Simulation summary

According to r²SCAN+U, BiSc11W12O48 (P2/m) has a volume of 11.9 Å³/atom.

According to r²SCAN+rVV10, La2Cu2Al (Immm) has a net magnetic moment of 0.00 μB/atom.

At the r²SCAN level, MgPbZr6 (P-6m2) shows a shear modulus of 44 GPa and a Young's modulus of 114 GPa.

At the r²SCAN+rVV10 level, AgSbBr4 (C2/c) shows an exfoliation energy of 14.2 meV/Å².